First-principles data

An ordered monolayer of the phosphonic acid C2H7O3P (R-PO(OH)2 → RPO3H* + H*, R = ethyl, H* on a surface anion) on clean rutile TiO2(110) was studied in optB88-vdW on rev-vdW-DF2 geometries (remark: this kind of calculation missed its lab check; sensitive to the slab's thickness; at one density or more, not every molecule is bonded to the surface; at one density or more, a proton has passed between the heads, so the equation gives their average form; at one density or more, protons moved, so the layer isn't quite the equation's product), where its most stable coverage by energy per molecule (among 2.61, 3.49 and 5.23) equals 2.61 molecules/nm². An ordered monolayer of the phosphonic acid C11H26NO3P (R-PO(OH)2 → RPO3H* + ½ H2, R = 11-aminoundecyl) on pristine Al(111) (4.84 molecules per square nanometre, with 1 in the computational cell) was studied in rev-vdW-DF2 (remark: not checked against measurements; a thicker slab binds a little more weakly), where its ΔE_rxn per molecule (vs uncoated surface + gas, negative if favourable) equals -3.37 eV and its reaction energy per unit area relative to the uncoated surface and gas-phase molecules (negative = favorable) equals -16.3 eV/nm².